Crystal; Symmetry; Case; Functional; Remark; Result; experiment
NiIrSi₂; Pmm2; under biaxial strain of +2% in the (001) plane; PBEsol; -; "density of states within about 0.2 eV of the Fermi level 0.298 states/eV per atom; mean Fermi velocity 5.284 10⁵ m/s; energy relative to the unstrained cell 10.52 meV/atom; mean in-plane stress, positive in tension 6.775 GPa"; -
CeAsS; P4/nmm; -; r2SCAN; doubtful: the cells may be in different spin or electronic states, so their differences needn't come from the stated change; "density of states within about 0.2 eV of the Fermi level 1.653 states/eV per atom; spin polarisation near the Fermi level 85.92 %; largest spin moment on one atom 0.711 μB"; -
NbGeSiO₆; P2; -; r2SCAN; -; density of states within about 0.2 eV of the Fermi level 0.247 states/eV per atom; -
Zn₂NiPd; Pmmm; under +3.6% shear between [100] and [001]; optB88-vdW; -; "density of states within about 0.2 eV of the Fermi level 0.281 states/eV per atom; mean Fermi velocity 7.897 10⁵ m/s; energy relative to the unstrained cell 2.552 meV/atom; shear stress 1.804 GPa"; -
KLaSi4; Pmmm; +1% biaxial strain in the (100) plane; RPBE+D3; -; density of states within about 0.2 eV of the Fermi level 0.442 states/eV per atom; -
Cu₄Ni₃; C2/m; uniaxial strain ε = +1.5% along [010]; PBEsol; doubtful; "density of states within about 0.2 eV of the Fermi level 0.841 states/eV per atom; spin polarisation near the Fermi level -12.77 %"; -
Mn₃SeTe₂; Imm2; -; PBEsol; -; "density of states within about 0.2 eV of the Fermi level 0.527 states/eV per atom; spin polarisation near the Fermi level -43.28 %; largest spin moment on one atom 4.275 μB"; -
SnInAg₂; P4/mmm; under biaxial strain of +3% in the (001) plane; PBE+SOC; -; density of states within about 0.2 eV of the Fermi level 0.375 states/eV per atom; -
PdCo₃Fe₄; Im3̄m; in the Fe₄Co₃Ni lattice; LDA; -; "density of states within about 0.2 eV of the Fermi level 1.204 states/eV per atom; spin polarisation near the Fermi level -74.97 %; largest spin moment on one atom 2.588 μB"; -
IrFe₂OsTa₄; R3̄m; -3.6% [0001] uniaxial strain, lateral dimensions fixed; PBEsol; -; "density of states within about 0.2 eV of the Fermi level 0.806 states/eV per atom; spin polarisation near the Fermi level 27.42 %; largest spin moment on one atom 1.620 μB; energy relative to the unstrained cell 25.88 meV/atom; uniaxial stress, positive in tension -15.97 GPa"; -
B2 PtSc; Pm3̄m; -; PBE; -; "density of states within about 0.2 eV of the Fermi level 0.594 states/eV per atom; mean Fermi velocity 7.515 10⁵ m/s"; -
MoTiC₂; P4/mmm; in the TiZrC₂ lattice; r2SCAN; -; "density of states within about 0.2 eV of the Fermi level 0.487 states/eV per atom; mean Fermi velocity 5.476 10⁵ m/s; shear modulus (Hill average) 139.8 GPa; Young's modulus (Hill average) 325.4 GPa; elastic constant C11 357.1 GPa; elastic constant C12 45.14 GPa"; -
PdCo; P4/mmm; -; PBEsol; -; "density of states within about 0.2 eV of the Fermi level 1.209 states/eV per atom; mean Fermi velocity 3.368 10⁵ m/s; spin polarisation near the Fermi level -75.52 %; largest spin moment on one atom 1.883 μB"; PdCo (phase not stated): ordered moment = 2 μB (for Co, neutron diffraction)
Ti₄ZrN₅; I4/m; -; PBE; -; density of states within about 0.2 eV of the Fermi level 0.427 states/eV per atom; -
Cr2As; P4/nmm; -; LDA; doubtful; "density of states within about 0.2 eV of the Fermi level 0.818 states/eV per atom; spin polarisation near the Fermi level -35.17 %; largest spin moment on one atom 1.169 μB"; ordered moment = 1.34 μB (Cu2Sb type, for Cr, M(II) site)
Al₃Co₃TaTi; Pmm2; at a pressure of 3 GPa; LDA; -; density of states within about 0.2 eV of the Fermi level 0.912 states/eV per atom; -